Calculated properties

orthorhombic Cs1 Cu1 Te4 (Cmcm, orthorhombic) was studied in DFT-PBE, where its magnetic moment per atom equals 0.00 μ_B/atom.
Within DFT-HSE06, tetragonal trirubidium heptaphosphide (P41, tetragonal) is found to have a magnetic moment per atom of 0.00 μ_B/atom.
Within r2SCAN+rVV10, tetragonal Gd1 In1 Te4 Tl2 (I-42m, tetragonal) (remark: the magnetic order is undecided) is found to have a magnetic moment per atom of 0.88 μ_B/atom.
vacancy-ordered double perovskite cesium tellurium bromide was studied in DFT-PBE, where its magnetic moment per atom equals 0.00 μ_B/atom.
tetragonal Ag1 Co1 Cs2 F6 (I4/mmm, tetragonal) was studied in r2SCAN+U, where its magnetic moment per atom equals 0.00 μ_B/atom.
Within r2SCAN+rVV10, sarcopside-type nickel(II) phosphate is found to have a magnetic moment per atom of 0.00 μ_B/atom.
Within DFT-r2SCAN, tetragonal Ho4 Os1 Zn3 (P4/mmm, tetragonal) (remark: 4f moments left out) is found to have a magnetic moment per atom of 0.00 μ_B/atom.
Within DFT-r2SCAN, orthorhombic Cs1 Mo1 Se2 (Cmmm, orthorhombic) is found to have a magnetic moment per atom of 0.00 μ_B/atom.